[PBEsol] Al2Cu2IrPtTa2 (space group P-4m2) (remark: without LO-TO splitting): highest Γ-point phonon frequency = 296 cm⁻¹
[MACE-MPA-0 (machine-learned potential)] CNVZr (space group P4/nmm) (remark: without LO-TO splitting): highest Γ-point phonon frequency = 643 cm⁻¹
[r2SCAN+rVV10] AlBN2 (space group Pm), +3.6% biaxial strain in the (100) plane (remark: without LO-TO splitting): highest Γ-point phonon frequency = 1434 cm⁻¹
[HSE06+D3(BJ)] iodyl fluoride (IO2F) (space group Cc), under biaxial strain of +3% in the (010) plane, other dimensions fixed (remark: doubtful: it relaxed to a cell whose proportions differ from the given one's by over 8%; without LO-TO splitting): highest Γ-point phonon frequency = 923 cm⁻¹